Formula	Space group	Functional	Result
SrAgAl2	Cmcm	r²SCAN	bulk modulus B 48 GPa
Al1 Ni2 Pt1	I-4m2, #119	r²SCAN	CIELAB lightness L* 84; CIELAB a* 0.00; b* 4; colour coordinate C* (CIELAB) 4
Mn1 Ti3	P4/mmm, #123	r²SCAN	mean Bader charge on titanium atoms 0.52 e; mean Bader charge on manganese atoms -1.55 e
In3 Sn8 Sr3	Immm, #71	r²SCAN	CIELAB lightness L* 85; CIELAB a* 0.00; b* 0.00; colour coordinate C* (CIELAB) 0.00